According to r2SCAN+rVV10, monoclinic potassium plutonium hafnium selenide K3Pu2HfSe6 (C2/m, #12) has a Se 4p electron count per atom (filled states) of 4.7 and a normalized first moment of the occupied Se 4p projected density of states about E_F of -3.73 eV.
According to HSE06, Sc3GaS6 (Cmc21) has a theoretical smallest direct gap of 2.55 eV and a theoretical SOC-corrected band gap of 2.55 eV.
According to r2SCAN+rVV10, rhombohedral yttrium silver sulfide YAgS2 (R-3m, #166) has an n-type DOS effective mass of 2.2 m_0, a N_c at room temperature of 8.1e+19 cm⁻³, a spacing of the two lowest CBs of 1.12 eV, a hole effective mass m_h* of 0.68 m_0, a density of states effective mass of holes of 1.1 m_0 and an effective DOS N_v (T = 300 K) of 2.8e+19 cm⁻³.
According to r2SCAN, monoclinic La3Co2Al3 intermetallic (C2/m, #12) has a G-modulus of 31.5 GPa, an E-modulus of 81.2 GPa, a Poisson's ratio of 0.29, a crystallographic density D_x of 5.74 g/cm3, an inverse volume compressibility of 63.1 GPa and a universal anisotropy index A^U of 4.2.
At the r2SCAN level, monoclinic barium tellurite (P2_1/c, #14) shows a nearest-neighbour bond length d(Te–O) of 1.86 Å and a nearest-neighbour bond length d(Ba–O) of 2.66 Å.
According to r2SCAN, Ta5Mn4Ni (P4/mmm) has a cell volume per atom of 14 A^3/atom.
According to r2SCAN, cubic BaSrIn2 intermetallic (Fm-3m, #225) has a Ba 5p electron count per atom (filled states) of 5.9, a normalized first moment of the occupied Ba 5p projected density of states about E_F of -13.87 eV, an In 5s electron count per atom (filled states) of 1.7, a normalized first moment of the occupied In 5s projected density of states about E_F of -5.08 eV, an In 5p electron count per atom (filled states) of 2.6 and a normalized first moment of the occupied In 5p projected density of states about E_F of -1.11 eV.
At the r2SCAN level, tetragonal CoIn3 intermetallic (P4_2/mnm, #136) shows a Co 3d electron count per atom (filled states) of 8.1, a normalized first moment of the occupied Co 3d projected density of states about E_F of -1.65 eV, an In 5s electron count per atom (filled states) of 1.1, a normalized first moment of the occupied In 5s projected density of states about E_F of -5.76 eV, an In 5p electron count per atom (filled states) of 2.0 and a normalized first moment of the occupied In 5p projected density of states about E_F of -3.80 eV.
At the r2SCAN+U level, triclinic Na2NiCO7P (P1, #1) shows a nearest-neighbour bond length d(C–O) of 1.24 Å, a nearest-neighbour bond length d(P–O) of 1.52 Å, a nearest-neighbour bond length d(Ni–O) of 1.90 Å and a nearest-neighbour bond length d(Na–O) of 2.25 Å.
At the r2SCAN level, orthorhombic Y2Cu2Ag intermetallic (Cmmm, #65) shows a D(E_F) of 0.67 per eV per atom.
According to r2SCAN, orthorhombic Sr4Ga3Sn intermetallic (Pmm2, #25) has a Ga 4s electron count per atom (filled states) of 1.4, a normalized first moment of the occupied Ga 4s projected density of states about E_F of -5.83 eV, a Ga 4p electron count per atom (filled states) of 2.8, a normalized first moment of the occupied Ga 4p projected density of states about E_F of -1.47 eV, a Sn 5s electron count per atom (filled states) of 1.5 and a normalized first moment of the occupied Sn 5s projected density of states about E_F of -7.05 eV.
At the r2SCAN level, tetragonal ScPdSn4 intermetallic (I4/mcm, #140) shows a cell volume per atom of 23 A^3/atom.